clean, distorted cubic TaN(100) surface, surface Ta atom (bonded to 5 N, and to C of the adsorbate; 0.6 Å below the adsorbate-free surface's top heavy atom; one of 3 alike) beside intact adsorbed aniline, coverage 0.65 per nm² by PBEsol ΔSCF on r2SCAN+rVV10 geometries (remark: its lab check passed, but had no case like this; the thin slab distorts; the surface is metastable, as it has a lower form; the slab is probably too thin, so it may be 0.4 eV off; its calibration, in a metal, may not carry over) => BE(Ta 4f7/2) relative to the Fermi edge with single-line experimental calibration 23.69 eV